First-principles data

low quartz (silica), K–Mg defect pair (K_i–Mg_Si), charge 0, spin 1/2, about C1 symmetry, nucleus: K with 9 O at 2.43 to 3.07 Å and 1 Mg at 2.78 Å, part of the defect, 4.28 Å from the atom with the most spin | hybrid DFT (HSE06) (remark: HSE06, which gave the structure, may spread the hole too far) | quadrupole coupling eQVzz/h of ³⁹K: -3.07 MHz | field-gradient asymmetry η: 0.34 | net spin on the atom (in its Voronoi cell): 0.005 electrons | net p spin on the atom (in its PAW sphere): 0.003 electrons | net d spin on the atom (in its PAW sphere): 0.001 electrons